- NpPm2Rb2S6 [C2/m]: r2SCAN+rVV10 shifted to the HSE06 gap (remark: 4f levels left out) threshold energy for direct absorption of 1 per micrometer 3.12 eV, computed optical absorption onset relative to Eg 0.21 eV, threshold energy for direct absorption of 10 per micrometer 3.87 eV, direct-transition absorption coefficient α(589 nm) 0.00 per μm, ideal solar cell efficiency η (thickness L = 0.5 μm, direct absorption) 2.3 %